Computed values

Ta7W [Cmmm] by r2SCAN meta-GGA -> mass per unit volume 16.98 g/cm³, average nearest-neighbor distance 2.824 angstrom, lattice constant a 6.572 angstrom, lattice parameter b 13.16 angstrom, c-axis lattice parameter 3.282 angstrom, mean W-site bond distance (CN = 8) 2.801 angstrom
Co6Ge2Si [P-62m] by DFT (PBEsol) -> mass per unit volume 8.833 g/cm³, average nearest-neighbor distance 2.353 angstrom, lattice constant a 6.579 angstrom, c-axis lattice parameter 2.643 angstrom, average distance from the Co site to the atoms in its nearest-neighbour shell 2.497 angstrom
GaHf2N [P6_3/mmc] by r2SCAN meta-GGA -> mass per unit volume 11.90 g/cm³, average nearest-neighbor distance 2.398 angstrom, lattice constant a 3.205 angstrom, c-axis lattice parameter 13.83 angstrom, mean Ga-site bond distance (CN = 12) 3.038 angstrom
AgAuNa2S2 [P-6m2] by r2SCAN meta-GGA -> mass per unit volume 5.583 g/cm³, average nearest-neighbor distance 2.690 angstrom, lattice constant a 4.272 angstrom, c-axis lattice parameter 7.808 angstrom, mean S-site bond distance (CN = 3) 2.466 angstrom
ClIPb [Pnma] by r²SCAN+rVV10 -> mass per unit volume 6.803 g/cm³, average nearest-neighbor distance 3.086 angstrom, lattice constant a 8.140 angstrom, lattice parameter b 4.609 angstrom, c-axis lattice parameter 9.617 angstrom, average distance from the Pb site to the atoms in its nearest-neighbour shell 2.924 angstrom
AsInTeZn [R3m] by HSE06 hybrid DFT -> mass per unit volume 5.531 g/cm³, average nearest-neighbor distance 2.551 angstrom, lattice constant a 4.328 angstrom, c-axis lattice parameter 21.25 angstrom, mean Te-site bond distance (CN = 4) 2.720 angstrom
PrAuSi [P63mc] by DFT (PBEsol) -> mass per unit volume 9.525 g/cm³, average nearest-neighbor distance 2.699 angstrom, lattice constant a 4.306 angstrom, c-axis lattice parameter 7.946 angstrom, mean Si-site bond distance (CN = 3) 2.495 angstrom
CuNa2O2Rb [I4/mmm] by r2SCAN meta-GGA -> mass per unit volume 3.728 g/cm³, average nearest-neighbor distance 2.188 angstrom, lattice constant a 4.586 angstrom, c-axis lattice parameter 9.617 angstrom, mean Rb-site bond distance (CN = 22) 3.418 angstrom
Al2CaF2O8Si2Sr [C2] by r2SCAN meta-GGA -> mass per unit volume 3.780 g/cm³, average nearest-neighbor distance 1.774 angstrom, lattice constant a 6.510 angstrom, lattice parameter b 8.598 angstrom, c-axis lattice parameter 6.965 angstrom, β angle of the conventional unit cell 114.5 degrees
AgCu [Amm2] by r2SCAN meta-GGA -> mass per unit volume 8.613 g/cm³, average nearest-neighbor distance 2.507 angstrom, lattice constant a 2.773 angstrom, lattice parameter b 10.64 angstrom, c-axis lattice parameter 6.720 angstrom, mean Cu-site bond distance (CN = 7) 2.610 angstrom; vs measured: AgCu (amorphous): density = 9.75 g/cm³ (metallic glass)
CaN2Sn [P4/nmm] by r2SCAN meta-GGA -> mass per unit volume 4.945 g/cm³, average nearest-neighbor distance 2.117 angstrom, lattice constant a 3.888 angstrom, c-axis lattice parameter 8.298 angstrom, mean Sn-site bond distance (CN = 5) 2.122 angstrom
BiNY2 [P4/nmm] by DFT (PBEsol) -> mass per unit volume 7.338 g/cm³, average nearest-neighbor distance 2.478 angstrom, lattice constant a 4.508 angstrom, c-axis lattice parameter 8.925 angstrom, average distance from the Y site to the atoms in its nearest-neighbour shell 2.321 angstrom
C2LaRh [Amm2] by r2SCAN meta-GGA -> mass per unit volume 7.329 g/cm³, average nearest-neighbor distance 1.908 angstrom, average nearest-neighbor distance around La (CN = 14) 2.995 angstrom
BiGeTe2 [R-3m] by r2SCAN meta-GGA -> mass per unit volume 7.497 g/cm³, average nearest-neighbor distance 3.052 angstrom, lattice constant a 4.231 angstrom, c-axis lattice parameter 23.01 angstrom, mean Bi-site bond distance (CN = 6) 3.222 angstrom
HgPb3Se2Te2 [R3m] by HSE06 hybrid DFT -> mass per unit volume 8.286 g/cm³, average nearest-neighbor distance 2.986 angstrom, lattice constant a 4.436 angstrom, c-axis lattice parameter 43.57 angstrom, mean Hg-site bond distance (CN = 6) 3.038 angstrom
Hf2N4Ti3 [P-3m1] by r2SCAN meta-GGA -> mass per unit volume 8.957 g/cm³, average nearest-neighbor distance 2.165 angstrom, lattice constant a 3.098 angstrom, c-axis lattice parameter 12.42 angstrom, average distance from the Ti site to the atoms in its nearest-neighbour shell 2.150 angstrom
Ag2AsLiSe4 [I-4] by r2SCAN meta-GGA -> mass per unit volume 5.059 g/cm³, average nearest-neighbor distance 2.451 angstrom, lattice constant a 5.965 angstrom, c-axis lattice parameter 11.32 angstrom, mean Li-site bond distance (CN = 4) 2.520 angstrom
LiPd2Pt [P4/mmm] by r2SCAN meta-GGA -> mass per unit volume 12.10 g/cm³, average nearest-neighbor distance 2.712 angstrom, lattice constant a 3.872 angstrom, c-axis lattice parameter 3.797 angstrom, mean Li-site bond distance (CN = 12) 2.720 angstrom
MgPb2S4Sn [P2/m] by r2SCAN meta-GGA -> mass per unit volume 5.961 g/cm³, average nearest-neighbor distance 2.804 angstrom, lattice constant a 7.038 angstrom, lattice parameter b 4.045 angstrom, c-axis lattice parameter 7.095 angstrom, β angle of the conventional unit cell 109.0 degrees
As4Br3ClSe4 [Cm] by r²SCAN+D3(BJ) -> mass per unit volume 4.862 g/cm³, average nearest-neighbor distance 2.660 angstrom, lattice constant a 25.88 angstrom, lattice parameter b 3.747 angstrom, c-axis lattice parameter 6.483 angstrom, β angle of the conventional unit cell 104.5 degrees
Al3NiPd2Rh3Zn3 [Imm2] by DFT (PBEsol) -> mass per unit volume 9.053 g/cm³, average nearest-neighbor distance 2.539 angstrom, lattice constant a 4.215 angstrom, lattice parameter b 12.64 angstrom, c-axis lattice parameter 5.901 angstrom, average nearest-neighbor distance around Pd (CN = 8) 2.597 angstrom
In2Ga [C2/m] by DFT (PBEsol) -> mass per unit volume 7.191 g/cm³, average nearest-neighbor distance 2.957 angstrom, lattice constant a 10.67 angstrom, lattice parameter b 4.309 angstrom, c-axis lattice parameter 6.716 angstrom, β angle of the conventional unit cell 116.4 degrees
Ge4N4PtZn [P4_2/mcm] by HSE06 hybrid DFT -> mass per unit volume 3.176 g/cm³, average nearest-neighbor distance 1.728 angstrom, lattice constant a 6.476 angstrom, c-axis lattice parameter 15.13 angstrom, average distance from the Ge site to the atoms in its nearest-neighbour shell 1.619 angstrom
ScAgS2 [P-421m] by r2SCAN meta-GGA -> mass per unit volume 4.649 g/cm³, average nearest-neighbor distance 2.552 angstrom, lattice constant a 6.354 angstrom, c-axis lattice parameter 3.838 angstrom, mean S-site bond distance (CN = 5) 2.605 angstrom